formula & symmetry & system & functional & remark & result \\
\hline
tetragonal SrTiO3 & I4/mcm & Co on Ti's site, charge 0, spin 1/2, about C1 symmetry, nucleus: Ti with 6 O at 1.89 to 2.04 Å, 3.89 Å from the atom with the most spin & r²SCAN on HSE06 geometries & not checked against measurements; some of the distortion may be the host's own & quadrupole coupling eQVzz/h of ⁴⁷Ti 6.02 MHz \\
cleavage of WOF$_{4}$* into WF$_{4}$* + O* on a tetragonal WSi$_{2}$(112) slab terminated by Si and pre-covered by 3.2 N(CH$_{3}$)$_{2}$ per nm² & - & surface cell area 1.24 nm² & harmonic transition-state theory on r²SCAN+rVV10//rev-vdW-DF2 & the same calculation in rev-vdW-DF2 missed its lab check on clean surfaces' barriers; the barrier may be too high, as the path starts above the reactants' lowest state; the surface itself rearranges; a lower path, on which other bonds change too, may exist; only an estimate, as no saddle converged; may be too fast, as any rise to the separated fragments isn't counted; further bonds break past the saddle & log10 of the forward rate constant in s⁻¹ (200 °C) 1.8; log10 of the forward rate constant in s⁻¹ (300 °C) 3.4; log10 of the forward rate constant in s⁻¹ (400 °C) 4.5 \\
tetragonal Al$_{3}$Nb & No. 139 & tungsten incorporated on the niobium sublattice (WNb) & optB86b-vdW on r²SCAN geometries & not checked against measurements & solution energy (against bulk W and bulk Nb) 1.04 eV \\
thermal ALD of Ni2Al3 on Al-terminated Ni2Al3(10-11) from NiCp2, then Al(CH3)3, then H2 & - & doses: 10 Pa for 2 s then 100 Pa for 10 s then 100 Pa for 10 s, with 5 s purges & a mean-field microkinetic model on RPBE//rev-vdW-DF2 (worse than guessing on published processes) & this model missed its lab check; the model has no sink for the precursor's carbon, so any that stays limits growth; no growth of Ni2Al3; that may be false, as this functional puts deposition too far uphill & net Al growth per cycle (100 °C) 0.00 atoms/nm²; net Ni growth per cycle (100 °C) 0.00 atoms/nm² \\
clean (10-10) facet of AlN & - & ordered monolayer of the sulfonic acid C12H26O3S (R-SO3H → RSO3* + H*, R = dodecyl, H* on a surface anion), coverage 2.59 molecules nm⁻², 2 per surface cell & optB88-vdW on rev-vdW-DF2 geometries & this kind of calculation missed its lab check; such changes were mostly too negative & change in work function on coating (the step in the vacuum level, with no band bending) -0.31 eV \\
interstitial Co in densified vitreous SiO$_{2}$ & - & charge +2, Fermi level at the gap centre, ⟨lowest-energy site⟩ averaged over the simulation cells & DD-PBE0 on r²SCAN geometries & not checked against measurements; the glass is a bond-switching model & solution energy (against a free Co atom) -1.98 eV \\
amorphous In-Ga-Zn oxide (In:Ga:Zn = 1:3:6) & - & O atom (bonded to 1 Ga and 3 Zn; 3.70 Å from the defect) at an O vacancy (charge 0; the missing O was bonded to 1 Ga and 3 Zn; nearest metals Zn at 1.5 Å, Ga at 2.2 Å, Zn at 2.4 Å, Zn at 2.6 Å and Ga at 3.1 Å) & r²SCAN & not checked against measurements; a learned potential made the glass; it may ionize in a larger cell; with the core hole its sign may differ & initial-state O 1s binding-energy shift (relative to its element's mean in the defect-free film) 0.74 eV; initial-state O 1s binding-energy shift (relative to the same atom without the defect) 0.08 eV \\
β-Ga2O3 & C2/m & N on O's site next to interstitial Li, charge 0, on the O site with 4 Ga at 1.87 to 2.07 Å & r²SCAN & - & Bader charge of Ga (one atom 1.1 Å from the defect's centre) 1.89 e; Bader charge of O (one atom 1.4 Å from the defect's centre) -1.34 e; Bader charge of O (one atom 1.7 Å from the defect's centre) -1.34 e; Bader charge of Ga (one atom 2.3 Å from the defect's centre) 1.95 e; Bader charge of Ga (one atom 2.5 Å from the defect's centre) 1.93 e; Bader charge of O (one atom 2.5 Å from the defect's centre) -1.33 e \\
H$_{2}$(ad) → 2 H(ad) on the MeCp-precovered Ir(211) surface, 2.2 MeCp per nm² & - & surface cell area 1.82 nm² & harmonic transition-state theory on RPBE//rev-vdW-DF2 & it may split as it lands; the barrier may be too high, as the path starts above the reactants' lowest state; the saddle is mainly another motion than the bond's breaking & log10 of the forward rate constant in s⁻¹ (200 °C) 2.7; log10 of the forward rate constant in s⁻¹ (300 °C) 4.3; log10 of the forward rate constant in s⁻¹ (400 °C) 5.4 \\
non-crystalline Ga-Zn oxide of metal composition Ga:Zn = 2:1 & - & H atom (neighbours Ga at 1.58 Å (which has 3 O), Zn at 1.78 Å (4 O); nearest O at 2.38 and 2.61 Å) at an O vacancy holding two H (charge +2; as one H on metal and a hydroxyl; the missing O was bonded to 2 Ga and 2 Zn; nearest metals Ga at 1.7 Å, Ga at 2.3 Å, Zn at 2.4 Å, Zn at 2.5 Å and Ga at 3.5 Å) & HSE06 on r²SCAN geometries & such values missed their lab check, which had only other elements; a learned potential made the glass & quadrupole coupling C_Q of ²H 0.095 MHz; field-gradient asymmetry η 0.19 \\
oxidative addition reaction Ir(Me-amd)(CO)$_{2}$(g) + HI(g) → IrH(Me-amd)I(CO)$_{2}$(g) & - & Me-amd: N,N'-dimethylacetamidinate & ωB97X-D3(BJ) & - & activation entropy at 298 K and 1 bar (from separated reactants, singlet path) -162.1 J/(mol K); zero-point contribution to the activation enthalpy (from separated reactants, singlet path) 5.6 kJ/mol \\
interstitially incorporated H close to where an amorphous Al$_{2}$O$_{3}$ film meets a single layer of MoS$_{2}$ & - & 2.4 Å from interface 1 in a-Al$_{2}$O$_{3}$, bonded to 1 O for q = +1 and to 1 H for q = -1 & HSE06+D3(BJ) & one site in one model; one charge is only metastable; the defect moves or rebonds away from this site; its depth differs with its charge; this method missed its lab check; includes rebonding & mass-weighted displacement ΔQ between the charge states (+1/-1) 6.3 amu^½ Å \\
hydroxylated (101) surface of α-cristobalite SiO$_{2}$, 4.9 OH nm⁻², all single silanols & - & reaction O-SiH2(NEt2)* + OH → O-SiH2(OH)* + NEt2 (ligand's substitution by a radical; following O-H* + SiH2(NEt2)2 → O-SiH2(NEt2)* + HNEt2; the grafted Si is bonded to one O of the surface), 1.63 nm² surface cell & rev-vdW-DF2//r²SCAN+rVV10 & not checked against measurements; no saddle was found & overall barrier (largest rise from any state to a later one, desorption included) 0.77 eV \\
hexagonal NbSi$_{2}$ & No. 180 & diffusion of interstitial phosphorus, along the migration path, P displaces a host Si atom and occupies its site & RPBE on rescaled r²SCAN geometries & not checked against measurements & migration barrier for diffusion in three dimensions (without zero-point energy) 0.77 eV; migration barrier for diffusion in three dimensions (with zero-point energy from r2SCAN) 0.75 eV \\
substitutional antimony on an zirconium site in a-Ru$_{50}$Zr$_{50}$ & - & arithmetic mean over sites & RPBE on r²SCAN geometries & not checked against measurements; a learned potential made the glass; only 1 site gave a value & substitution energy (against bulk Sb and bulk Zr) 0.74 eV \\
ferroelectric orthorhombic HfO$_{2}$ (space group Pca21) with 1.56% of the anion sites occupied by S & - & polar–spacer layer exchange pathway, uniform ferroelectric switching in a Hf$_{32}$O$_{63}$S supercell at zero stress & r²SCAN+rVV10 & - & mean travel of the anions relative to the cations 0.574 Å; effective charge of an anion over its travel -1.94 e \\
amorphous In-Ga oxide (In:Ga = 1:2) & - & O atom (bonded to 3 In; 3.10 Å from the defect) at an O vacancy holding one H (charge -1; as H on metal; the missing O was bonded to 3 In and 1 Ga; nearest metals Ga at 1.8 Å, In at 2.2 Å, In at 2.4 Å, In at 2.7 Å and Ga at 2.8 Å) & r²SCAN & not checked against measurements; a learned potential made the glass; metals trap two of the electrons, and in HSE06 such forms are almost never as stable as charge +1; includes a lasting rearrangement of the glass; without the cell's charged background, about 0.2 eV higher per unit of positive charge; with the core hole its sign may differ & initial-state O 1s binding-energy shift (relative to its element's mean in the defect-free film) 0.18 eV; initial-state O 1s binding-energy shift (relative to the same atom without the defect) 0.23 eV \\
non-crystalline In-Zn oxide of metal composition In:Zn = 1:3 & - & In atom (bonded to 5 O; to 6 O without the defect; 3.35 Å from the defect) at an O vacancy holding two H (charge +2; as one H on metal and a hydroxyl; the missing O was bonded to 1 In and 3 Zn; nearest metals In at 1.9 Å, Zn at 2.2 Å, Zn at 2.2 Å, Zn at 2.3 Å and In at 3.3 Å) & LAK on r²SCAN geometries & such values missed their lab check, which had only other elements; a learned potential made the glass & quadrupole coupling C_Q of ¹¹⁵In 116 MHz \\
gaseous SbH(NEtMe)2 & - & name: bis(ethylmethylamido)hydridoantimony & ωB97X-D3(BJ) & - & zero-point energy 6.247 eV \\
the reaction Cu(iPr-amd)* + H* → Cu* + HiPr-amd* on Al/Cu-terminated η2-CuAl(001) (axes b < c < a) & - & HiPr-amd: N,N'-diisopropylacetamidine, iPr-amd: N,N'-diisopropylacetamidinate & RPBE//rev-vdW-DF2 & this method puts whole depositions too far uphill & reaction energy (each species adsorbed separately) 0.45 eV \\
one H atom captured in an O vacancy in a-InSnZnO_x (In:Sn:Zn = 3:1:2) & - & averaged across sites & r²SCAN + transition-state theory & a learned potential made the glass; not checked against measurements; only 6 of 12 sites gave a value; in r2SCAN it would probably ionise first at some sites & log10 of the lowest-barrier hop's rate per second (charge +1, H moves among the metals, at 100 °C) -4.0; log10 of the lowest-barrier hop's rate per second (charge +1, H moves among the metals, at 250 °C) 0.9; log10 of the lowest-barrier hop's rate per second (charge +1, H moves among the metals, at 400 °C) 3.6 \\
Br adsorbed on clean Si(111)-2×2 (adatom and rest-atom structure), 10.4 atoms/nm² & - & 1.53 nm² surface cell & HSE06//r²SCAN+rVV10 & a rebuilt layer, which a real surface needn't reach; r2SCAN+rVV10 missed its lab check on level shifts & shift of the vacuum level from the unmodified surface (against the potential deep in the slab) 0.93 eV \\
amorphous mixed oxide of indium, gallium and zinc in the atomic proportions 3:1:2 & - & O atom (bonded to 4 In; 3.16 Å from the defect) at an O vacancy holding two H (charge 0; as two H on metals; the missing O was bonded to 2 In, 1 Ga and 1 Zn; nearest metals In at 2.0 Å, In at 2.2 Å, Ga at 2.3 Å, Zn at 2.8 Å and Ga at 3.3 Å) & LAK on r²SCAN geometries & such values missed their lab check; a learned potential made the glass; includes a lasting rearrangement of the glass & quadrupole coupling C_Q of ¹⁷O 1.04 MHz \\
amorphous mixed oxide of indium, gallium and zinc in the atomic proportions 10:1:1 & - & O atom (bonded to 3 In and 1 Zn; 2.87 Å from the defect) at interstitial H (charge -1; as H on metal; nearest metals In at 1.8 Å, Zn at 2.7 Å, In at 2.9 Å, In at 3.3 Å and Ga at 3.3 Å) & r²SCAN & such values missed their lab check; a learned potential made the glass; the structure isn't a minimum in HSE06; usually not the lowest form at this charge & quadrupole coupling C_Q of ¹⁷O 1.73 MHz; field-gradient asymmetry η 0.77 \\
F-substituted Zn$_{2}$SnO$_{4}$ (P$_{4122}$) (1.56% O-site substitution, [F] = 7.7×10²⁰ cm⁻³) & - & neutral dopants in a periodic supercell, site with 3 Zn and 1 Sn neighbours, lattice fixed at the undoped host's r2SCAN values, site symmetry 1, without spin-orbit coupling & LAK on r²SCAN geometries & the same calculation in HSE06 missed its lab check; another form is close in energy, and other methods may prefer it & rise of the absorption edge (undoped host with as many electrons in rigid bands) 0.942 eV; optical effective mass (undoped host with as many electrons in rigid bands) 0.400 m_e; unscreened plasma energy (undoped host with as many electrons in rigid bands) 1.63 eV \\
Mg-Mo co-doped h-BN-like GaN (12.5% Mg, 4.17% Mo of cation sites), constrained to be planar & - & no applied stress, one SQS realization with cell contents Ga$_{40}$Mg$_{6}$Mo$_{2}$N$_{48}$ & LDA & not checked against measurements & lattice constant a 3.318 Å; lattice constant c 4.610 Å \\
hydroxylated (-111) face of monoclinic-phase ZrO$_{2}$ bearing 4.5 bridging OH groups per square nanometer & - & reacted 2,2,6,6-tetramethyl-3,5-heptanedione (enol) (split into C11H19O2 (on Zr) and H (on O)), θ = 0.56 nm⁻² & r²SCAN on r²SCAN+rVV10 geometries & other products may be lower & shift of the vacuum level by the adsorbate (relative to the adsorbate-free surface) -0.45 eV \\
the gas-phase oxidative addition Ir(hfac)(CO) + N2H4 → Ir(hfac)(NH2)2(CO) & - & hfac: hexafluoroacetylacetonate & ωB97X-D3(BJ) & - & Hirshfeld charge on the Ir in the product 0.34 e \\
an N vacancy with added F near the interface of Si3N4 on the polar faces of GaN & - & 6.0 Å into the GaN from interface 2, the N face, (000-1), of GaN against Si3N4 & HISS & one site in one model; not checked against measurements & binding energy (positive if bound) relative to a free F atom (charge +2 before and after) 6.49 eV; binding energy (positive if bound) relative to a free F atom (charge +1 before and after) 3.84 eV; binding energy (positive if bound) relative to a free F atom (charge 0 before and after) 4.66 eV; binding energy (positive if bound) relative to a free F atom (Fermi level at the VBM of GaN) 5.75 eV; binding energy (positive if bound) relative to a free F atom (Fermi level at mid-gap of GaN) 5.16 eV; binding energy (positive if bound) relative to a free F atom (Fermi level at the CBM of GaN) 4.29 eV \\
reaction of water with Si(SiH$_{3}$)$_{3}$-Br (a cluster model for silicon previously etched with a halogen) that breaks the Si-Br bond in aqueous solution & - & 1 extra explicit H2O, pure water, associative mechanism & ωB97M-V/SMD//B3LYP-D4 & this method missed its lab check & electronic energy of the reactant complex relative to the separated reactants -23.2 kJ/mol; electronic energy of the first transition state relative to the separated reactants (Si-O forms) -23.3 kJ/mol; electronic energy of the intermediate relative to the separated reactants (adduct) -28.3 kJ/mol; electronic energy of the product complex relative to the separated reactants -8.0 kJ/mol \\
non-crystalline Ga-Zn oxide of metal composition Ga:Zn = 5:1 & - & O atom (bonded to 1 Ga and 2 Zn; 3.55 Å from the defect) at an O vacancy (charge 0; the missing O was bonded to 3 Ga; nearest metals Ga at 1.5 Å, Ga at 1.6 Å, Ga at 2.3 Å, Ga at 3.4 Å and Ga at 3.4 Å) & r²SCAN & such values missed their lab check; a learned potential made the glass & quadrupole coupling C_Q of ¹⁷O 5.22 MHz; field-gradient asymmetry η 0.38 \\
p-OSG (SiCOH) with 2 CH3 per 3 Si (cell composition Si$_{27}$C$_{18}$O$_{45}$H$_{54}$) & - & reaction Si-CH3 + H2S → Si-SH + CH4 of one molecule with one Si-CH3 bond, at one 1.84 Å Si–C linkage selected for a low-energy saddle point, target Si bonded to 3 O and 1 C, leaving C to 3 H and 1 Si, with Si–C–X angles of 111°, 111° and 111° & r²SCAN on r²SCAN+rVV10 geometries & not checked against measurements; the glass is a bond-switching model & energy of the molecule beside the bond before it reacts (relative to the free gas and the empty glass) -0.21 eV \\